| compound | symmetry | method | remark | heat of formation [eV/atom] |
|---|---|---|---|---|
| BaSrCa₂S₈ | P2 | SOGGA | - | -1.37 |
| TiMo₂Sb | P4₂/mmc | GGA-PBEsol | - | -0.23 |
| Mn₂AlGe | I4mm | OFR2 | - | -0.16 |
| Cu₃TaSe₂STe | Cm | GGA-PBEsol | - | -0.46 |
| PdHgF₆ | R3̄ | GGA-PBEsol | - | -1.36 |
| MgCd2STe2 | P3m1 | HSE | - | -0.82 |
| MgGeN₂ | I4̄2d | WC | doubtful: it includes the strain energy of another functional's geometry | -0.64 |
| Cu₂Al₂SO₃ | Cm | GGA-PBEsol | - | -1.62 |